{"formula": "FeNiSi", "sg": "No. 194", "xc": "r²SCAN", "largest atom-resolved magnetic moment [Bohr magnetons]": 2.54, "volume magnetization μ0M [T]": 0.00, "magnitude of the spin polarisation P at the Fermi energy [%]": 0.0, "energy of the lowest non-ferromagnetic order relative to the ferromagnetic state [meV per magnetic atom]": -41}
{"formula": "iron telluride (FeTe)", "sg": "No. 131", "xc": "r²SCAN", "largest atom-resolved magnetic moment [Bohr magnetons]": 3.28, "volume magnetization μ0M [T]": 0.00, "magnitude of the spin polarisation P at the Fermi energy [%]": 0.0, "energy of the lowest non-ferromagnetic order relative to the ferromagnetic state [meV per magnetic atom]": -103.4, "experimental value": "FeTe (P4/nmm): ordered moment 2 μB (for Fe, approximate, slightly off-stoichiometric)"}
{"formula": "ordered Ba0.5Sr0.5MoO3", "sg": "No. 123", "xc": "r²SCAN", "largest atom-resolved magnetic moment [Bohr magnetons]": 0.78, "volume magnetization μ0M [T]": 0.00, "magnitude of the spin polarisation P at the Fermi energy [%]": 0.0, "energy of the lowest non-ferromagnetic order relative to the ferromagnetic state [meV per magnetic atom]": -110}
{"formula": "double perovskite Sr2NiTeO6", "sg": "No. 12", "xc": "r²SCAN", "largest atom-resolved magnetic moment [Bohr magnetons]": 1.65, "volume magnetization μ0M [T]": 0.00, "energy of the lowest non-ferromagnetic order relative to the ferromagnetic state [meV per magnetic atom]": -32}
{"formula": "U4O11", "sg": "No. 12", "xc": "r²SCAN+U", "largest atom-resolved magnetic moment [Bohr magnetons]": 0.88, "volume magnetization μ0M [T]": 0.00, "energy of the lowest non-ferromagnetic order relative to the ferromagnetic state [meV per magnetic atom]": -10}
{"formula": "Ni7O8", "sg": "No. 123", "xc": "r²SCAN+U", "largest atom-resolved magnetic moment [Bohr magnetons]": 1.66, "volume magnetization μ0M [T]": 0.00, "magnitude of the spin polarisation P at the Fermi energy [%]": 0.0, "energy of the lowest non-ferromagnetic order relative to the ferromagnetic state [meV per magnetic atom]": -46.5}
{"formula": "Ca2PbIrO6", "sg": "No. 146", "xc": "r²SCAN", "remark": "the magnetic order is undecided", "largest atom-resolved magnetic moment [Bohr magnetons]": 1.05, "volume magnetization μ0M [T]": 0.00}
{"formula": "BaAgF4", "sg": "No. 140", "xc": "r²SCAN+rVV10", "largest atom-resolved magnetic moment [Bohr magnetons]": 0.57, "volume magnetization μ0M [T]": 0.00, "energy of the lowest non-ferromagnetic order relative to the ferromagnetic state [meV per magnetic atom]": -2}